HSE06 with r²SCAN's spin-orbit shift gives CdCl2/GaGeTe bilayer a theoretical band gap Eg of GaGeTe of 1.58 eV and a theoretical band gap Eg of CdCl2 of 5.39 eV.